Computed values

1. Pb6SeS2Br6 [C2/m]: LDA effective mass of electrons 0.27 mₑ
2. CsHg2GaTe4 [#23]: GGA-PBEsol effective mass of electrons 0.21 mₑ
3. kermesite (antimony oxysulfide), 2D slab, 1L: rev-vdW-DF2 effective mass of electrons 0.75 mₑ
4. Ba4InGa3Bi4 [#156]: GGA-PBEsol (remark: doubtful: the gap is so narrow that the bands may be inverted) effective mass of electrons 0.38 mₑ
5. La3BiIn4O12 [#6]: GGA-PBEsol effective mass of electrons 1.17 mₑ
6. Cs2HfCl4Br2 [#12]: revTPSS (remark: doubtful) effective mass of electrons 2.23 mₑ
7. WSTe [#160], 2D slab, 4 monolayers: HISS effective mass of electrons 0.58 mₑ
8. Sn4GeS4Se6 [#8]: r²SCAN+D3(BJ) effective mass of electrons 0.42 mₑ
9. CsRbPdSe2 [#12]: vdW-DF-cx effective mass of electrons 0.73 mₑ
10. InPS2Se2 [#5]: LDA (remark: doubtful) effective mass of electrons 0.86 mₑ
11. Mg2Sn2GeO8 [#5]: BLYP effective mass of electrons 0.32 mₑ
12. In2SeS4 [#12]: MS-PBEl effective mass of electrons 0.34 mₑ